Relaxed structures from a DFT study of the reaction H2 → H* + H* (dissociative adsorption) on bare MgO(100)

They can include metastable forms and reference structures, such as a clean host or a free molecule. Learned potentials proposed many of the starting structures, and made any amorphous part.

A slab (H2Mg48O48), relaxed in r2SCAN+rVV10 with the first 32 atoms held:
98
Lattice="11.8655 0 0 0 11.8655 0 0 0 20" pbc="T T F"
O 1.464 1.476 6
O 4.431 1.476 6
O 7.397 1.476 6
O 10.364 1.476 6
Mg 2.948 2.96 6.04
Mg 5.915 2.96 6.04
Mg 8.881 2.96 6.04
Mg 11.847 2.96 6.04
O 1.464 4.442 6
O 4.431 4.442 6
O 7.397 4.442 6
O 10.364 4.442 6
Mg 2.948 5.926 6.04
Mg 5.915 5.926 6.04
Mg 8.881 5.926 6.04
Mg 11.847 5.926 6.04
O 1.464 7.408 6
O 4.431 7.408 6
O 7.397 7.408 6
O 10.364 7.408 6
Mg 2.948 8.892 6.04
Mg 5.915 8.892 6.04
Mg 8.881 8.892 6.04
Mg 11.847 8.892 6.04
O 1.464 10.375 6
O 4.431 10.375 6
O 7.397 10.375 6
O 10.364 10.375 6
Mg 2.948 11.859 6.04
Mg 5.915 11.859 6.04
Mg 8.881 11.859 6.04
Mg 11.847 11.859 6.04
Mg 1.465 1.475 8.118
Mg 4.431 1.477 8.122
Mg 7.398 1.477 8.122
Mg 10.364 1.476 8.121
O 2.948 2.958 8.12
O 5.915 2.959 8.124
O 8.881 2.96 8.121
O 11.848 2.959 8.12
Mg 1.464 4.442 8.12
Mg 4.431 4.441 8.122
Mg 7.397 4.441 8.121
Mg 10.364 4.443 8.121
O 2.947 5.926 8.12
O 5.915 5.925 8.119
O 8.88 5.925 8.121
O 11.846 5.925 8.121
Mg 1.465 7.409 8.12
Mg 4.43 7.409 8.12
Mg 7.398 7.409 8.12
Mg 10.364 7.41 8.12
O 2.948 8.892 8.121
O 5.915 8.892 8.121
O 8.881 8.891 8.121
O 11.847 8.892 8.121
Mg 1.464 10.375 8.12
Mg 4.431 10.376 8.12
Mg 7.397 10.376 8.12
Mg 10.364 10.376 8.121
O 2.948 11.859 8.121
O 5.914 11.859 8.121
O 8.881 11.858 8.12
O 11.847 11.858 8.12
O 1.465 1.475 10.241
O 4.43 1.475 10.244
O 7.4 1.475 10.239
O 10.365 1.476 10.24
Mg 2.948 2.959 10.199
Mg 5.914 2.958 10.212
Mg 8.882 2.958 10.198
Mg 11.847 2.957 10.2
O 1.464 4.441 10.241
O 4.429 4.444 10.237
O 7.4 4.443 10.245
O 10.364 4.442 10.241
Mg 2.948 5.924 10.2
Mg 5.912 5.926 10.197
Mg 8.882 5.925 10.2
Mg 11.847 5.923 10.201
O 1.465 7.408 10.242
O 4.431 7.41 10.24
O 7.398 7.409 10.243
O 10.364 7.409 10.242
Mg 2.948 8.893 10.2
Mg 5.915 8.894 10.201
Mg 8.882 8.891 10.202
Mg 11.847 8.893 10.202
O 1.465 10.375 10.242
O 4.432 10.376 10.241
O 7.398 10.375 10.242
O 10.364 10.376 10.241
Mg 2.948 11.858 10.2
Mg 5.914 11.859 10.2
Mg 8.882 11.858 10.201
Mg 11.848 11.858 10.201
H 6.356 3.565 12.643
H 5.85 3.079 12.897

A slab (H2Mg48O48), relaxed in r2SCAN+rVV10 with the first 32 atoms held:
98
Lattice="11.8655 0 0 0 11.8655 0 0 0 20" pbc="T T F"
O 1.464 1.476 6
O 4.431 1.476 6
O 7.397 1.476 6
O 10.364 1.476 6
Mg 2.948 2.96 6.04
Mg 5.915 2.96 6.04
Mg 8.881 2.96 6.04
Mg 11.847 2.96 6.04
O 1.464 4.442 6
O 4.431 4.442 6
O 7.397 4.442 6
O 10.364 4.442 6
Mg 2.948 5.926 6.04
Mg 5.915 5.926 6.04
Mg 8.881 5.926 6.04
Mg 11.847 5.926 6.04
O 1.464 7.408 6
O 4.431 7.408 6
O 7.397 7.408 6
O 10.364 7.408 6
Mg 2.948 8.892 6.04
Mg 5.915 8.892 6.04
Mg 8.881 8.892 6.04
Mg 11.847 8.892 6.04
O 1.464 10.375 6
O 4.431 10.375 6
O 7.397 10.375 6
O 10.364 10.375 6
Mg 2.948 11.859 6.04
Mg 5.915 11.859 6.04
Mg 8.881 11.859 6.04
Mg 11.847 11.859 6.04
Mg 1.465 1.476 8.121
Mg 4.432 1.477 8.122
Mg 7.397 1.477 8.122
Mg 10.364 1.476 8.119
O 2.947 2.959 8.12
O 5.914 2.959 8.124
O 8.882 2.96 8.12
O 11.847 2.959 8.12
Mg 1.465 4.443 8.12
Mg 4.432 4.442 8.122
Mg 7.396 4.441 8.122
Mg 10.364 4.442 8.12
O 2.947 5.926 8.119
O 5.915 5.925 8.12
O 8.88 5.925 8.121
O 11.846 5.926 8.12
Mg 1.464 7.409 8.12
Mg 4.431 7.409 8.12
Mg 7.397 7.408 8.121
Mg 10.364 7.408 8.121
O 2.947 8.892 8.12
O 5.914 8.891 8.12
O 8.881 8.892 8.12
O 11.847 8.892 8.121
Mg 1.465 10.376 8.12
Mg 4.431 10.375 8.12
Mg 7.398 10.375 8.12
Mg 10.364 10.375 8.12
O 2.948 11.858 8.121
O 5.914 11.858 8.12
O 8.881 11.858 8.119
O 11.847 11.858 8.12
O 1.465 1.476 10.241
O 4.431 1.475 10.246
O 7.401 1.473 10.236
O 10.365 1.476 10.24
Mg 2.947 2.961 10.199
Mg 5.913 2.959 10.217
Mg 8.883 2.958 10.197
Mg 11.847 2.96 10.2
O 1.464 4.443 10.241
O 4.428 4.444 10.238
O 7.399 4.443 10.246
O 10.365 4.442 10.241
Mg 2.947 5.926 10.201
Mg 5.912 5.926 10.199
Mg 8.881 5.926 10.201
Mg 11.847 5.926 10.2
O 1.464 7.409 10.241
O 4.431 7.409 10.24
O 7.397 7.409 10.241
O 10.364 7.409 10.241
Mg 2.948 8.892 10.2
Mg 5.914 8.891 10.2
Mg 8.88 8.893 10.201
Mg 11.847 8.892 10.201
O 1.464 10.375 10.241
O 4.431 10.375 10.241
O 7.397 10.374 10.241
O 10.364 10.375 10.241
Mg 2.948 11.858 10.2
Mg 5.915 11.857 10.199
Mg 8.88 11.859 10.199
Mg 11.847 11.859 10.201
H 6.361 3.267 12.636
H 5.819 2.766 12.748
